Simulation summary

Calculations on a neutral Se vacancy (site 2 of 2) in Sc4GeSe3 [I4/mmm] (32-atom cell, from the pure elements) with N12 (remark: doubtful: it includes the strain energy of another functional's geometry) yield an E_f of 3.77 eV.

Calculations on a (001)-oriented film of LiYbO2 (lithium ytterbium oxide) (film thickness ~7 Å) with DFT (PBEsol) (remark: 4f levels left out) yield a density of electronic states g(E) within roughly 0.2 eV on either side of the Fermi level of 2.120 states/eV per atom.

Calculations on PuPd2Si2 [No. 139] with DFT (PBEsol) (remark: not the ground state) yield a density of electronic states g(E) within roughly 0.2 eV on either side of the Fermi level of 1.915 states/eV per atom, a spin polarisation near the Fermi level of 63.60 % and a max. atomic spin moment ms of 4.962 μB.

With hybrid DFT (HSE06), we obtain for a Ga_V center in CaV2O6 (calcium metavanadate) [No. 12] (substitution level 1/6) a theoretical ε(lowest unoccupied) − ε(highest occupied) of 2.504 eV, a M_tot per cell of 2 μB and a max. atomic spin moment ms of 0.843 μB.